Q: What does DD-PBE0 on HSE06 geometries give for a Ta–N defect pair (Ta_Hf–N_i) in baddeleyite-type HfO2 (charge -3, spin 1/2, about C1 symmetry, nucleus: Hf with 7 O at 2.06 to 2.20 Å, 3.38 Å from the atom with the most spin)?
A: The net spin on the atom (in its Voronoi cell) is 0.013 electrons.

Q: What does PBEsol on HSE06 geometries give for a B–Si defect pair (B_C–Si_C) in 4H-SiC (4H polytype, charge 0, spin 1/2, on the quasi-cubic site of C and the quasi-cubic site of C, about C1 symmetry, nucleus: Si with 2 C at 1.85 Å, 1 B at 1.92 Å and 1 Si at 2.19 Å, 1.92 Å from the atom with the most spin)?
A: The net spin on the atom (in its Voronoi cell) is 0.104 electrons.